Computed values

Compound & Symmetry & Functional & Result & lab value \\
\hline
Cs2KFeF6 double perovskite & - & r2SCAN+U & calculated density 4.26 g/cm^3; decomposition energy ΔEd (compound minus competing phases) -45 meV atom⁻¹ & - \\
monoclinic YCr2As3 & P21/m, monoclinic & r2SCAN+rVV10 & calculated density 6.04 g/cm^3; decomposition energy ΔEd (compound minus competing phases) 46 meV atom⁻¹; energy of cohesion 4.34 eV atom⁻¹; electronic density of states at the Fermi level N(EF) 0.15 per eV per atom & - \\
PdCu2Bi & Pmmn & r2SCAN+rVV10 & calculated density 11.25 g/cm^3; decomposition energy ΔEd (compound minus competing phases) 154 meV atom⁻¹; energy of cohesion 3.81 eV atom⁻¹; electronic density of states at the Fermi level N(EF) 0.30 per eV per atom & - \\
NiAs-type MnSb & - & r²SCAN & calculated density 6.79 g/cm^3; decomposition energy ΔEd (compound minus competing phases) -22 meV atom⁻¹; energy of cohesion 3.12 eV atom⁻¹; electronic density of states at the Fermi level N(EF) 0.41 per eV per atom & density = 6.9 g/cm³ \\